Calculated properties

Co1 Ti1 (Cmcm), (001) facet, 7.9 Å thick layer
functional: r2SCAN
mean nearest-neighbor separation: 2.412 angstrom
slab thickness between the outermost nuclei: 6.220 angstrom
shortest nearest-neighbor distance: 2.354 angstrom